Simulation summary

Crystal	Space group	Case	Method	Shortest Ta–Ta distance [Å]	Minimum interatomic distance r_min for Ta-Ti pairs [Å]	Minimum interatomic distance r_min for Ta-Si pairs [Å]	Shortest Ti–Ti distance [Å]	Minimum interatomic distance r_min for Ti-Si pairs [Å]	Shortest Si–Si distance [Å]
TiSi2	Fddd	randomly placed Ta atoms on Ti sites, 2.9 per 100 lattice sites, or 9% of the Ti sites	GGA-PBEsol	3.17	3.16	2.56	3.17	2.51	2.50